Computed values

diamond (C), complex of a substitutional Mg dopant and a substitutional Sn dopant (MgC–SnC), charge +2, spin 1, about C3v symmetry, nucleus: C with 4 C at 1.50 to 1.55 Å, 1.5 Å from the atom with the most spin, mean of 3 alike by r2SCAN on HSE06 geometries (remark: probably depends on the cell's size; in a test radical the isotropic part was over 25% off the all-electron value) → isotropic ¹³C hyperfine coupling constant -4.00 MHz, axial component b of the carbon-13 hyperfine tensor (A∥ = a + 2b) 0.72 MHz
3C-SiC [F-43m], W on Si's site, 3C polytype, charge +1, spin 1/2, about D2d symmetry, nucleus: C with 4 Si at 1.88 to 1.89 Å, 3.63 Å from the atom with the most spin, mean of 4 alike by PBEsol on HSE06 geometries (remark: not a gapped ground state in this method) → isotropic ¹³C hyperfine coupling constant 0.16 MHz, axial component b of the carbon-13 hyperfine tensor (A∥ = a + 2b) 0.20 MHz, integrated spin magnetization in the atom's Voronoi volume 0.001 electrons